SiGe3 in Imm2 / LDA (remark: doubtful: it includes the strain energy of another functional's geometry) / mixing enthalpy (reference states: Si and Ge, both in space group P63/mmc): 10.66 meV atom⁻¹